DFT (r2SCAN) gives Sr2Ir3CuGa4 (space group P-4m2) an a-axis length of 4.295 Å and a unit cell dimension c of 10.28 Å.
r2SCAN+D3(BJ) gives Br substituting for S (site 2 of 7) in Nb2Mo2S7Se (space group Pm) (1 in 14) an a-axis length of 5.686 Å, a length of lattice vector b of 3.279 Å, a unit cell dimension c of 12.37 Å, an average distance from the dopant site to its 3 nearest neighbors of 2.629 Å and a relative change in mean atomic volume of 1.075 %.
DFT (r2SCAN) gives Cl substituting for Te (next to 1 Cd and 3 Zn) in Cd3HgZn2Te6 (space group Pm) (1 in 12) an a-axis length of 7.883 Å, a length of lattice vector b of 4.564 Å, a unit cell dimension c of 11.07 Å, an average distance from the dopant site to its 4 nearest neighbors of 2.831 Å and a relative change in mean atomic volume of 0.840 %.
r2SCAN+D3(BJ) gives Bi_Se (site 3 of 3) in zirconium triselenide (space group P2_1/m) (dopant: Bi, 4.17%) an a-axis length of 5.401 Å, a length of lattice vector b of 3.720 Å, a unit cell dimension c of 9.557 Å, an average distance from the dopant site to its 4 nearest neighbors of 3.074 Å and a relative change in mean atomic volume of -0.682 %.
hybrid DFT (HSE06) predicts that Sr substituting for Na in NaBTiO4 (space group I-4) (1 in 5) has an a-axis length of 4.964 Å, a unit cell dimension c of 7.342 Å, an average distance from the dopant site to its 4 nearest neighbors of 2.517 Å and a relative change in mean atomic volume of 2.011 %.
DFT (r2SCAN) gives Ge substituting for In in La2InBi5 (space group Cmmm) (1 in 4) an a-axis length of 9.742 Å, a length of lattice vector b of 9.896 Å, a unit cell dimension c of 5.078 Å, an average distance from the dopant site to its 12 nearest neighbors of 3.455 Å and a relative change in mean atomic volume of -0.756 %.
DFT (r2SCAN) gives Sr2Mg2SiGe (space group P4mm) an a-axis length of 4.544 Å and a unit cell dimension c of 7.552 Å.
DFT (r2SCAN) predicts that Mg_Al in InAlO3 (space group R3c) (1 out of 8) has an a-axis length of 5.159 Å, a unit cell dimension c of 13.50 Å, an average distance from the dopant site to its 6 nearest neighbors of 2.061 Å and a relative change in mean atomic volume of 1.967 %.